Simulation summary

4H-S2Sn (P63mc), substitutional bromine impurity at the sulfur site (Br_S) (site 1 of 2), 1 out of 16 by PBE+D3(BJ) -> a-axis length 3.690 Å, c 11.76 Å, avg. dopant–NN distance (3 neighbors) 2.864 Å, change in cell volume per atom 2.321 %
Hg5STe4 (R3m), Cl substituting for Te (site 3 of 4), 25% Cl by DFT-PBE -> a-axis length 4.638 Å, avg. dopant–NN distance (4 neighbors) 2.896 Å, change in cell volume per atom 0.433 %
BaO6SrTi2 (R3m) by DFT-PBE -> a-axis length 5.653 Å, c 13.93 Å
MoSTe (P3m1), substitutional nitrogen impurity at the sulfur site (N_S) (site 4 of 4), x_N = 25% by rVV10 -> a-axis length 3.360 Å, c 26.02 Å, avg. dopant–NN distance (3 neighbors) 2.126 Å, change in cell volume per atom -4.696 %
2H-SeZn, substitutional chlorine impurity at the selenium site (Cl_Se), 1 out of 18 by DFT-PBEsol -> a-axis length 4.004 Å, c 6.554 Å, avg. dopant–NN distance (4 neighbors) 2.571 Å, change in cell volume per atom 1.290 %
ZrO2 (P42/nmc), F substituting for O, 1 in 16 by DFT-PBEsol -> a-axis length 3.602 Å, c 5.137 Å, avg. dopant–NN distance (2 neighbors) 2.163 Å, change in cell volume per atom 0.443 %
Co5FeMnPd (P4/mmm) by DFT-PBEsol -> a-axis length 3.547 Å, c 6.992 Å, density 9.660 g cm⁻³, mean nearest-neighbour distance 2.446 Å, mean nearest-neighbour (NN) distance of palladium for a coordination number of 12 2.541 Å
Bi2Sb2Se3Te3 (R3m) by r²SCAN+D3(BJ) -> a-axis length 4.209 Å, c 60.34 Å